{"compound": "Ti₅MoC₆", "space_group": "C2/m", "method": "r²SCAN", "elastic constant (C44) [GPa]": 215, "elastic constant (C55) [GPa]": 214, "elastic constant (C66) [GPa]": 206, "elastic constant (C15) [GPa]": -12.6, "elastic constant (C25) [GPa]": 13.1, "elastic constant (C35) [GPa]": -0.5}
{"compound": "Cu3MnSe2S2", "space_group": "Cmm2", "method": "r²SCAN", "elastic constant (C44) [GPa]": 18.2, "elastic constant (C55) [GPa]": 18.0, "elastic constant (C66) [GPa]": 27.1}
{"compound": "Y₆C₃S₂", "space_group": "C2/m", "method": "r²SCAN", "elastic constant (C46) [GPa]": 10.4}
{"compound": "IrPd₂Zn₅", "space_group": "I4/mmm", "method": "r²SCAN", "elastic constant (C11) [GPa]": 215, "elastic constant (C12) [GPa]": 137, "elastic constant (C13) [GPa]": 139, "elastic constant (C33) [GPa]": 203, "elastic constant (C44) [GPa]": 82.5, "elastic constant (C66) [GPa]": 86.0}
{"compound": "SrRuO3", "space_group": "P63mc", "method": "r²SCAN", "remark": "elastically unstable", "elastic constant (C11) [GPa]": 119, "elastic constant (C12) [GPa]": 42.0, "elastic constant (C13) [GPa]": 15.8, "elastic constant (C33) [GPa]": 277, "elastic constant (C44) [GPa]": -2.0}
{"compound": "CaRu₄Si₂", "space_group": "Cmmm", "method": "r²SCAN", "elastic constant (C11) [GPa]": 333, "elastic constant (C12) [GPa]": 112, "elastic constant (C13) [GPa]": 99.2, "elastic constant (C22) [GPa]": 294, "elastic constant (C23) [GPa]": 112, "elastic constant (C33) [GPa]": 328}
{"compound": "Ti₂TaAl₃", "space_group": "Cmmm", "method": "r²SCAN", "elastic constant (C11) [GPa]": 193, "elastic constant (C12) [GPa]": 123, "elastic constant (C13) [GPa]": 94.8, "elastic constant (C22) [GPa]": 194, "elastic constant (C23) [GPa]": 96.2, "elastic constant (C33) [GPa]": 208}
{"compound": "Au₄InSb₃", "space_group": "Cmmm", "method": "r²SCAN", "elastic constant (C11) [GPa]": 116, "elastic constant (C12) [GPa]": 46.7, "elastic constant (C13) [GPa]": 100, "elastic constant (C22) [GPa]": 167, "elastic constant (C23) [GPa]": 46.3, "elastic constant (C33) [GPa]": 119}